BiSbI2Br4, freestanding sheet by MACE-MPA-0 (machine-learned potential) (remark: doubtful: the cell and its end members may not have kept one structure) => alloy formation energy referenced to the corresponding BiSbI6 and BiSbBr6 sheets 2.725 meV atom⁻¹